First-principles data

| compound | space group | functional | remark | E_mix (ref. YSc₃N₄ and YAl₃N₄, both Pmmm) [meV atom⁻¹] |
|---|---|---|---|---|
| Al₂ScYN₄ | #47 | DFT (LDA) | doubtful: it includes the strain energy of another functional's geometry | 144.3 |
| AlSc₂YN₄ | #47 | r2SCANh | doubtful: it includes the strain energy of another functional's geometry | 14.64 |